formula & symmetry & case & method & remark & isotropic part of the zinc-67 hyperfine coupling [MHz] & axial hyperfine parameter b(⁶⁷Zn) (where A∥ = a + 2b) [MHz] \\
\hline
monoclinic InGaZnO$_{4}$ & P2/m, monoclinic & defect pair of nitrogen substituting for oxygen and a zinc vacancy defect, Ga and Zn ordered in rows, charge -2, spin 1/2, on the O site with 2 Ga and 2 Zn at a mean 2.03 Å, about Cs symmetry, nucleus: Zn with 1 N at 1.95 Å and 4 O at 2.00 to 2.15 Å, 1.95 Å from the atom with the most spin & DFT-HSE06 & the isotropic part lacks core polarization & -29.6 & -1.26 \\
wurtzite ZnO & - & defect pair of nitrogen substituting for oxygen and a zinc interstitial, charge +2, spin 1/2, about C1 symmetry, nucleus: Zn with 3 O at 1.88 to 2.04 Å, 1 N at 2.04 Å and 1 Zn at 2.51 Å, 2.04 Å from the atom with the most spin & DFT-HSE06 & the isotropic part lacks core polarization & -16.0 & 2.13 \\
c-Si & - & defect pair of germanium at a substitutional site and zinc at a substitutional site, charge -1, spin 1/2, about Cs symmetry, nucleus: Zn with 3 Si at 2.35 Å and 1 Ge at 2.55 Å, part of the defect, 2.55 Å from the atom with the most spin & DD-PBE0 on HSE06 geometries & sensitive to the k-mesh; the isotropic part lacks core polarization & -5.25 & 8.80 \\
bixbyite In$_{2}$O$_{3}$ & Ia$\bar{3}$, cubic & defect pair of zinc substituting for indium and an indium vacancy defect, charge -1, spin 1/2, on the In site with 6 O at a mean 2.18 Å and the In site with 6 O at a mean 2.19 Å, about C1 symmetry, nucleus: Zn with 5 O at 2.04 to 2.17 Å, part of the defect, 2.73 Å from the atom with the most spin & DFT-HSE06 & the isotropic part lacks core polarization & -2.15 & 0.30 \\